RPBE//rev-vdW-DF2 run on the reaction Pt(Cp)* → Pt* + (Cp)* on Pt(111) finished: forward activation barrier from the adsorbed reactant = 1.34 eV